DFT results

| Crystal | Case | Functional | Remark | Result |
|---|---|---|---|---|
| a-SiO2 with F at an areal density of 4.1 × 10¹⁴ cm⁻² | etch step (*O)2SiF2 + CF4(g) → (*O)SiF3 + *OCF3 (CF4 breaking the Si-O back bond; once the site has reacted with 1 HF), 1.45 nm² slab cell, reaction at the Si with starting bonds of 1.56 and 1.57 Å to F and 1.60 and 1.60 Å to O, of which the 1.60 Å one is cleaved | HSE06-D3(BJ)//r2SCAN+rVV10 | one edge is a state of the slab's back; one patch of a glass that a learned potential made; one site of one small amorphous model; the surface is metastable, as it has a lower form | calculated electronic gap of the starting thin slab model, counting surface states 7.67 eV; position of the slab's highest filled level prior to reaction, with the vacuum level set to zero -9.83 eV; lowest unoccupied orbital energy of the initial slab on the absolute vacuum scale -2.16 eV; calculated E_gap (thin slab, incl. surface states, TS) 3.36 eV; calculated band gap of the thin slab with adsorbed products, including surface states 7.72 eV |
| (0001) surface of β-Si3N4 terminated by NH2 (6.0 nm⁻²) and NH (6.0 nm⁻²) | etch step (*N)SiF3 + HF(g) + MeOH(g) → *NH + CH3OH(g) + SiF4(g) (HF breaking the last Si-N back bond, with MeOH as the proton's relay; once the site has reacted with 2 HF; the site also has a dative bond), lateral cell size: 1.50 nm² | HSE06-D3(BJ)//r2SCAN+rVV10 | the reference surface relaxed to a lower form | calculated electronic gap of the starting thin slab model, counting surface states 4.60 eV; position of the slab's highest filled level prior to reaction, with the vacuum level set to zero -5.58 eV; lowest unoccupied orbital energy of the initial slab on the absolute vacuum scale -0.98 eV; calculated gap between the highest occupied and lowest unoccupied levels of the thin slab, surface states included, after the step and loss of any gaseous product 4.17 eV; E_HOMO − E_vac of the slab (after the step, any gaseous product desorbed) -4.90 eV; position of the slab's lowest empty electronic level after the step and loss of any gaseous product (vacuum level set to zero) -0.73 eV |
| Ge(100)-(2×1), with one H on each dimer atom | etch step (*Ge)2(*GeH)GeBr + H2O(g) → (*Ge)2GeBr(OH) + *GeH2 (H2O breaking the Ge-Ge dimer bond), 1.28 nm² cell | HSE06-D3(BJ)//r2SCAN+rVV10 | its k-points omit Γ, so the gap may be too wide | calculated electronic gap of the starting thin slab model, counting surface states 1.75 eV; position of the slab's highest filled level prior to reaction, with the vacuum level set to zero -5.41 eV; lowest unoccupied orbital energy of the initial slab on the absolute vacuum scale -3.66 eV; calculated E_gap (thin slab, incl. surface states, TS) 1.67 eV; calculated band gap of the thin slab with adsorbed products, including surface states 1.85 eV |
| Si(100)(2×1) with two Cl atoms per dimer (one on each Si) | etch step (*Ge)(*Si)SiCl2 + Cl(g) → (*Ge)SiCl3 + *Si• (Cl• breaking the Si-Si back bond; once the site has reacted with 1 Cl2; Ge in place of one of the site's Si neighbours), lateral cell size: 1.18 nm² | HSE06-D3(BJ)//r2SCAN+rVV10 | includes the strain of a crowded layer; its k-points omit Γ, so the gap may be too wide | calculated electronic gap of the starting thin slab model, counting surface states 1.93 eV; position of the slab's highest filled level prior to reaction, with the vacuum level set to zero -6.38 eV; lowest unoccupied orbital energy of the initial slab on the absolute vacuum scale -4.45 eV |
| α-Al2O3(0001) hydroxylated to 15.3 bridging OH/nm² | reaction O-H* + Al(iPr)3 → O-Al(iPr)2* + C3H8 (first ligand exchange), computational cell spanning 1.37 nm^2 | r2SCAN+rVV10 | the saddle covers only part of the step | calculated energy gap of the thin slab including surface states at the reaction's saddle point 4.47 eV |